Simulation summary

A Cu interstitial (Cuᵢ) in Cu₆As₄S₉ (P1) (in the growth that favours it most) was studied in r2SCAN with HSE06 band edges, where its defect formation energy at mid-gap equals 1.51 eV.